* SrBi2O4 (space group C2/m), Sn on Bi's site, site 4i at 0.42 0 0.73: HSE06 (+1/-1) thermodynamic transition level above the valence band edge 2.10 eV, (+1/-1) thermodynamic transition level below the conduction band edge 1.68 eV
* cubic SrTiO3 (space group Pm-3m), Ni on Sr's site: HSE06 (remark: The perfect crystal gains by a distortion that a defect or a carrier set off in another calculation, so it is probably unstable at 0 K, and these numbers are for the undistorted form) (+2/+1) thermodynamic transition level above the valence band edge 0.21 eV, (+2/+1) thermodynamic transition level below the conduction band edge 3.12 eV, (+1/0) thermodynamic transition level above the valence band edge 1.14 eV, (+1/0) thermodynamic transition level below the conduction band edge 2.20 eV, (0/-1) thermodynamic transition level above the valence band edge 2.88 eV, (0/-1) thermodynamic transition level below the conduction band edge 0.46 eV
* bixbyite In<sub>2</sub>O<sub>3</sub> (space group Ia-3), Sn–vacancy complex (SnIn–VIn): r²SCAN (remark: the host may rearrange around Sn_In–v_In(+2); the host may rearrange around Sn_In–v_In(+1)) (+2/+1) thermodynamic transition level above the valence band edge -0.06 eV
* theta-Al2O3 (space group C2/m), Ti on Al's site, site 4i at 0.34 0 0.18: r2SCAN with HSE06 band edges (+1/0) thermodynamic transition level above the valence band edge 3.69 eV, (+1/0) thermodynamic transition level below the conduction band edge 2.87 eV, (0/-1) thermodynamic transition level above the valence band edge 5.93 eV, (0/-1) thermodynamic transition level below the conduction band edge 0.64 eV
* ordered Rb<sub>0.5</sub>Na<sub>0.5</sub>ZnP (space group P-3m1), Na vacancy (VNa): HSE06 (0/-1) thermodynamic transition level above the valence band edge 0.04 eV, (0/-1) thermodynamic transition level below the conduction band edge 1.57 eV
* Bi3In5S12 (space group C2/m), Pr on Bi's site, site 4i at 0.32 0 0.77: r2SCAN with HSE06 band edges (remark: 4f levels left out) (+2/0) thermodynamic transition level above the valence band edge 0.62 eV, (+2/0) thermodynamic transition level below the conduction band edge 1.47 eV
* β-Si3N4 (space group P63/m), Si on N's site next to interstitial H: r²SCAN (+2/0) thermodynamic transition level above the valence band edge 1.08 eV, (0/-2) thermodynamic transition level above the valence band edge 3.86 eV
* Cu2InGaTe2Se2 (space group C2), Co on Cu's site, site 2b at 0 0.27 0.5: r2SCAN+rVV10 with HSE06 band edges (remark: further charges may be stable) (+1/0) thermodynamic transition level above the valence band edge 0.45 eV, (+1/0) thermodynamic transition level below the conduction band edge 0.53 eV